| crystal | system | method | remark | result |
|---|---|---|---|---|
| amorphous InGaZnO4 of low density (5.24 g/cm³) | In atom (bonded to 6 O; 2.94 Å from the defect) at an O vacancy holding one H (charge -1; as H on metal; the missing O was bonded to 2 Ga and 1 Zn; nearest metals Zn at 1.5 Å, Ga at 1.7 Å, Ga at 2.1 Å, In at 3.3 Å and In at 3.8 Å) | LAK on r2SCAN geometries | such values missed their lab check, which had only other elements; a learned potential made the glass; metals trap two of the electrons, and in HSE06 such forms are almost never as stable as charge +1 | nuclear quadrupole interaction constant C_Q(¹¹⁵In) -256 MHz |
| amorphous oxide with a metal composition of In:Ga:Zn = 3:1:1 | In atom (neighbours O at 2.07, 2.14, 2.15, 2.29 and 2.38 Å; H at 1.89 Å; nearest metal Zn at 2.93 Å; 1.89 Å from the defect) at interstitial H (charge -1; as H on metal; nearest metals In at 1.9 Å, In at 2.0 Å, In at 2.7 Å, Zn at 2.9 Å and In at 3.2 Å) | LAK on r2SCAN geometries | such values missed their lab check, which had only other elements; a learned potential made the glass; usually not the lowest form at this charge; includes a lasting rearrangement of the glass | nuclear quadrupole interaction constant C_Q(¹¹⁵In) -165 MHz; electric field gradient asymmetry parameter 0.79 |